compound & functional & remark & forward activation barrier from the adsorbed reactant [eV] \\
\hline
the reaction (EtCp)* → cyclo[C(CH2CH2)CHCHCHCH]* + H* on Mo(110) & rev-vdW-DF2 & this method missed its lab check & 0.66 \\